{"formula": "adsorbate-free TiN(100)", "case": "ordered monolayer of the carboxylic acid C7HF5O2 (R-COOH → RCOO* + ½ H2, R = pentafluorophenyl), molecular coverage 3.2 nm⁻², 2 per periodic cell", "xc": "rev-vdW-DF2", "remark": "this kind of calculation missed its lab check", "SAM thickness (uncoated surface's top atom to molecules' top atom, H atoms excluded) [Å]": 7.0}
{"formula": "clean rutile TiO2 (110) surface", "case": "ordered monolayer of the sulfonic acid C18H38O3S (R-SO3H → RSO3* + H*, R = octadecyl, H* on a surface anion), molecular coverage 2.61 nm⁻², 1 per periodic cell", "xc": "rev-vdW-DF2", "remark": "this kind of calculation missed its lab check; sensitive to the slab's thickness", "SAM thickness (uncoated surface's top atom to molecules' top atom, H atoms excluded) [Å]": 12.8}